compound	case	theory	remark	density of states within about 0.2 eV of the Fermi energy [states/eV per atom]
B2 iron monosilicide	+2% biaxial strain in the (110) plane	TPSS	doubtful: the average over energy may be far from the value at the Fermi level itself, and can even change the other way	0.341